Computed values

Formula; Symmetry; Case; Theory; Result
HfSnS2Se2; Pm; ultrathin sheet, 1-layer; PET-OMat-S+D3(BJ) (machine-learned potential); energy of formation -0.85 eV per atom
NbMo2TiN4; P2/m; W substituting for Mo (site 2 of 2), 25% W; DFT-PBEsol; density of states within about 0.4 eV of the Fermi level 0.331 states/eV per atom